crystal  system  method  remark  result
model 2 of an amorphous SiO₂ film on amorphous InGaZnO₄  In atom (bonded to 1 H at 1.91 Å and 5 O at 2.08 to 2.37 Å; bonded to the added H; 2.6 Å into the amorphous InGaZnO4 from the interface) at an O vacancy with added H (charge +1; 1.0 Å into the amorphous InGaZnO4 from the interface) in a stack  PBEsol ΔSCF on HSE06 geometries  atoms' shifts narrowly missed their lab check; one small model of the interface; includes a wider rearrangement of the stack  EB(In 3d, with defect) − EB(In 3d, same atom without defect) 0.38 eV; initial-state In 3d binding energy shift relative to the same atom in the defect-free structure 0.55 eV; contribution of final-state screening to the indium 3d XPS shift compared with the same atom without the defect -0.17 eV
amorphous indium gallium zinc oxide with an atomic ratio of In:Ga:Zn = 10:1:1  In atom (neighbours O at 2.03, 2.08, 2.10 and 2.12 Å; nearest metal In at 3.22 Å; 2.25 Å from the defect) at an O vacancy (charge +2; the missing O was bonded to 4 In; nearest metals In at 2.2 Å, In at 2.4 Å, In at 2.7 Å, In at 2.8 Å and In at 3.5 Å)  r2SCAN ΔSCF  not checked against measurements; a learned potential made the glass; without the cell's charged background, about 0.2 eV higher per unit of positive charge  In 3d chemical shift in binding energy, referenced to the average of all In sites in the defect-free film 0.69 eV
amorphous InZnO_x (In/Zn = 2/1)  In atom (with a share of the trapped electrons; neighbours O at 2.10, 2.15 and 2.28 Å; H at 1.95 Å; nearest metal In at 2.89 Å; 1.83 Å from the defect) at an O vacancy with one H 3.3 Å away (charge -1; as H on metal; the missing O was bonded to 3 In and 1 Zn; the metals nearest to the vacant site are In at 1.8 Å, In at 1.9 Å, In at 2.0 Å, In at 3.4 Å and In at 3.5 Å)  r2SCAN ΔSCF  not checked against measurements; a learned potential made the glass; metals trap two of the electrons, and in HSE06 such forms are almost never as stable as charge +1; without the cell's charged background, about 0.2 eV higher per unit of positive charge  In 3d chemical shift in binding energy, referenced to the average of all In sites in the defect-free film -0.02 eV
amorphous In-Ga oxide (In:Ga = 3:1)  In atom (neighbours O at 2.05, 2.15, 2.21, 2.25 and 2.32 Å; H at 1.94 Å; nearest metal In at 3.01 Å; 1.94 Å from the defect) at an O vacancy holding one H (charge +1; as H on metal; the missing O was bonded to 4 In; nearest metals In at 2.2 Å, In at 2.4 Å, In at 2.6 Å, In at 2.7 Å and Ga at 2.9 Å)  LAK ΔSCF on r2SCAN geometries  not checked against measurements; a learned potential made the glass; without the cell's charged background, about 0.2 eV higher per unit of positive charge  In 3d chemical shift in binding energy, referenced to the average of all In sites in the defect-free film -0.07 eV
amorphous InZnO_x (In/Zn = 1/3)  In atom (with a share of the trapped electrons; neighbours O at 2.09, 2.17 and 2.23 Å; nearest metal Zn at 2.62 Å; 2.74 Å from the defect) at interstitial H (charge -1; as a hydroxyl; nearest metals Zn at 2.3 Å, Zn at 2.5 Å, Zn at 2.7 Å, In at 2.7 Å and In at 2.7 Å)  LAK ΔSCF on r2SCAN geometries  not checked against measurements; a learned potential made the glass; it may ionize in a larger cell; metals trap two of the electrons, and in HSE06 such forms are almost never as stable as charge +1; without the cell's charged background, about 0.2 eV higher per unit of positive charge  In 3d chemical shift in binding energy, referenced to the average of all In sites in the defect-free film -0.57 eV
amorphous indium gallium zinc oxide with an atomic ratio of In:Ga:Zn = 5:1:3  In atom (neighbours O at 2.07, 2.09, 2.09, 2.16 and 2.24 Å; nearest metal Zn at 2.98 Å; 2.87 Å from the defect) at interstitial H (charge +1; as a hydroxyl; nearest metals Ga at 2.5 Å, In at 2.6 Å, In at 2.6 Å, In at 2.9 Å and In at 3.1 Å)  HSE06 ΔSCF on r2SCAN geometries  not checked against measurements; a learned potential made the glass; without the cell's charged background, about 0.2 eV higher per unit of positive charge  In 3d chemical shift in binding energy, referenced to the average of all In sites in the defect-free film 0.25 eV
amorphous In-Ga-Zn oxide (In:Ga:Zn = 1:1:4)  In atom (neighbours O at 2.06, 2.08, 2.16, 2.22 and 2.27 Å; nearest metal Zn at 2.98 Å), defect-free, quenched sample 6  r2SCAN ΔSCF  not checked against measurements; a learned potential made the glass  In 3d chemical shift in binding energy, referenced to the average of all In sites in the defect-free film -0.08 eV
amorphous indium gallium zinc oxide with an atomic ratio of In:Ga:Zn = 1:4:1  In atom (with a share of the trapped electrons; neighbours O at 2.08, 2.11, 2.26 and 2.34 Å; nearest metal Ga at 2.62 Å; 5.64 Å from the defect) at interstitial H (charge -1; as a hydroxyl; nearest metals Zn at 2.4 Å, Ga at 2.4 Å, Ga at 2.4 Å, Ga at 2.5 Å and Ga at 2.7 Å)  LAK ΔSCF on r2SCAN geometries  not checked against measurements; a learned potential made the glass; metals trap two of the electrons, and in HSE06 such forms are almost never as stable as charge +1; includes a lasting rearrangement of the glass; without the cell's charged background, about 0.2 eV higher per unit of positive charge  In 3d chemical shift in binding energy, referenced to the average of all In sites in the defect-free film -0.63 eV
bilayer of a-HfO₂ on top of a-In₂O₃  In atom (bonded to 6 O at 2.09 to 2.21 Å; 3.2 Å from the defect's centre; 2.2 Å into the amorphous In2O3 from the interface) at an In vacancy with added 3 H (charge +2; 3.5 Å into the amorphous In2O3 from the interface) in a stack  PBEsol ΔSCF on HSE06 geometries  atoms' shifts narrowly missed their lab check; one small model of the interface; includes a wider rearrangement of the stack  EB(In 3d, with defect) − EB(In 3d, same atom without defect) 0.35 eV; initial-state In 3d binding energy shift relative to the same atom in the defect-free structure 0.27 eV; contribution of final-state screening to the indium 3d XPS shift compared with the same atom without the defect 0.08 eV
indium phosphide  defect pair of a Se dopant on a P site and a Cd dopant on an In site, charge 0, atom: In with 3 P at 2.54 Å and 1 Se at 2.68 Å, 2.7 Å from the defect  HSE06 ΔSCF on r2SCAN geometries  such values missed their lab check, which had only other elements; one k-point can split like atoms by about 0.3 eV  change in indium 3d binding energy from its perfect-crystal value 0.29 eV
amorphous indium gallium zinc oxide with an atomic ratio of In:Ga:Zn = 4:1:1  metal with a share of the trapped electrons at an O vacancy holding one H (charge -1; with two electrons trapped on metals)  HSE06 ΔSCF on r2SCAN geometries  not checked against measurements; a learned potential made the glass; without the cell's charged background, about 0.2 eV higher per unit of positive charge; most sites may ionize in a larger cell; some sites aren't minima in HSE06; some sites include a lasting rearrangement of the glass; most sites are probably less stable than at charge +1  mean shift in In 3d core-electron binding energy (ΔCEBE) across the 5 sites whose first coordination shell is 3 O, measured from the In average in the defect-free film -0.21 eV; mean shift in In 3d core-electron binding energy (ΔCEBE) across the 18 sites whose first coordination shell is 4 O, measured from the In average in the defect-free film -0.40 eV; In 3d XPS binding energy shift from the indium average of the defect-free film, mean of the 4 sites coordinated to 4 O and 1 H -0.22 eV; mean shift in In 3d core-electron binding energy (ΔCEBE) across the 4 sites whose first coordination shell is 5 O, measured from the In average in the defect-free film -0.25 eV
gallium nitride  defect pair of a Li dopant on a Ga site and an In dopant on a Ga site, charge -2, atom: In with 4 N at 2.06 to 2.14 Å, part of the defect  PBEsol ΔSCF on r2SCAN geometries  such values missed their lab check, which had only other elements  In 3d binding energy minus that of indium substituting for gallium in charge state 0 -0.91 eV
glassy In₂O₃  In atom (neighbours O at 2.04, 2.14, 2.18, 2.21 and 2.45 Å; H at 1.87 Å; nearest metal In at 3.27 Å; 1.87 Å from the defect) at an O vacancy holding one H (charge -1; as H on metal; the missing O was bonded to 3 In; nearest metals In at 1.7 Å, In at 1.9 Å, In at 2.2 Å, In at 3.3 Å and In at 3.7 Å)  r2SCAN ΔSCF  not checked against measurements; a learned potential made the glass; the structure isn't a minimum in HSE06; it may ionize in a larger cell; metals trap two of the electrons, and in HSE06 such forms are almost never as stable as charge +1; without the cell's charged background, about 0.2 eV higher per unit of positive charge  In 3d chemical shift in binding energy, referenced to the average of all In sites in the defect-free film -0.42 eV
amorphous In-Ga oxide (In:Ga = 2:1)  metal with a share of the trapped electrons at interstitial H (charge -1; with two electrons trapped on metals)  LAK ΔSCF on r2SCAN geometries  not checked against measurements; a learned potential made the glass; without the cell's charged background, about 0.2 eV higher per unit of positive charge; some sites may ionize in a larger cell; some sites aren't minima in HSE06; some sites include a lasting rearrangement of the glass; most sites are probably less stable than at charge +1  In 3d BE shift vs. the defect-free film's In mean (average of 48 In sites) -0.45 eV; minimum In 3d core-level shift (CLS) across 48 In sites, referenced to the mean In binding energy in the defect-free film -1.21 eV; In 3d core-level shift (CLS) from the mean In 3d BE of the defect-free film, maximum across the 48 sites that are In 0.11 eV; mean shift in In 3d core-electron binding energy (ΔCEBE) across the 8 sites whose first coordination shell is 3 O, measured from the In average in the defect-free film -0.56 eV; mean shift in In 3d core-electron binding energy (ΔCEBE) across the 27 sites whose first coordination shell is 4 O, measured from the In average in the defect-free film -0.43 eV; mean shift in In 3d core-electron binding energy (ΔCEBE) across the 12 sites whose first coordination shell is 5 O, measured from the In average in the defect-free film -0.39 eV
amorphous indium gallium zinc oxide with an atomic ratio of In:Ga:Zn = 2:3:1  In atom (with a share of the trapped electrons; neighbours O at 2.12, 2.18, 2.25 and 2.54 Å; nearest metal Zn at 3.33 Å; 2.82 Å from the defect) at interstitial H (charge -1; as a hydroxyl; nearest metals Ga at 2.3 Å, In at 2.7 Å, In at 2.8 Å, In at 3.1 Å and Ga at 3.2 Å)  HSE06 ΔSCF on r2SCAN geometries  not checked against measurements; a learned potential made the glass; it may ionize in a larger cell; metals trap two of the electrons, and in HSE06 such forms are almost never as stable as charge +1; without the cell's charged background, about 0.2 eV higher per unit of positive charge  In 3d chemical shift in binding energy, referenced to the average of all In sites in the defect-free film -1.60 eV
amorphous indium gallium zinc oxide with an atomic ratio of In:Ga:Zn = 3:1:2  In atom (with a share of the trapped electrons; neighbours O at 2.08, 2.14, 2.19, 2.29 and 2.43 Å; nearest metal Ga at 2.85 Å; 2.31 Å from the defect) at an O vacancy (charge 0; the missing O was bonded to 3 In and 1 Ga; nearest metals In at 1.5 Å, Ga at 1.8 Å, In at 2.3 Å, In at 2.4 Å and Zn at 3.0 Å)  LAK ΔSCF on r2SCAN geometries  not checked against measurements; a learned potential made the glass; it may ionize in a larger cell  In 3d chemical shift in binding energy, referenced to the average of all In sites in the defect-free film -0.28 eV